Simulation summary

| Compound | Symmetry | System | Functional | Remark | γ_surf [J m-2] |
|---|---|---|---|---|---|
| (01-12)-oriented Ag1 Sc1 Te2 surface | P3m1, no. 156 | - | r2SCAN+rVV10 | - | 0.41 |
| (10-10)-oriented N1 W2 surface | P6_3/mmc, no. 194 | - | r²SCAN | - | 3.04 |
| (103)-oriented Ni6 Sn5 Zr5 surface | I-4m2, no. 119 | no spin | r²SCAN | - | 1.92 |
| PbBi2V2MoO12 | P-4 | (110) surface | r²SCAN | - | 0.37 |
| (110)-oriented Ag2 As3 O12 Tl1 Zn2 surface | I4_1/acd, no. 142 | - | r²SCAN | - | 0.95 |
| (105)-oriented Ac2 O2 Te1 surface | I4/mmm, no. 139 | - | r2SCAN+rVV10 | - | 0.91 |
| RbBa6SrBi3Te3 | R3 | (3-1-21) surface | r2SCAN+rVV10 | - | 0.56 |
| (100)-oriented B1 Pd6 Y2 surface | Fm-3m, no. 225 | - | r²SCAN | - | 1.51 |
| OsInGa2 | P-421m | (100) surface | r2SCAN+rVV10 | - | 1.62 |
| (201)-oriented Be2 Ge1 Te4 surface | P-42c, no. 112 | - | r2SCAN+rVV10 | perhaps lowered by a distortion | 0.58 |
| (0001)-oriented Ca1 Cu2 Mg1 P2 surface | P-3m1, no. 164 | - | r2SCAN+rVV10 | - | 1.13 |
| (0001)-oriented Li1 Ni5 Sn3 surface | P6_322, no. 182 | - | r²SCAN | - | 1.11 |